{"formula": "monoclinic hafnium oxide", "sg": "P2_1/c", "case": "S-for-O substitution, Wyckoff 4e, first shell of 3 Hf + 1 O, mean neighbour distance 2.19 Å, at the chemical-potential limit most favourable to the defect (S: 0 eV, O: -2.99 eV, zero = pure element)", "xc": "r2SCAN with HSE06 band edges", "remark": "not checked against measurements", "formation energy with Fermi level at valence band top (charge +3) [eV]": -2.60, "formation energy with Fermi level at valence band top (charge +2) [eV]": -1.64, "formation energy with Fermi level at valence band top (charge +1) [eV]": 0.65, "formation energy with Fermi level at valence band top (charge 0) [eV]": 2.22, "formation energy with Fermi level at valence band top (charge -1) [eV]": 7.90, "formation energy with Fermi level at valence band top (charge -2) [eV]": 13.24}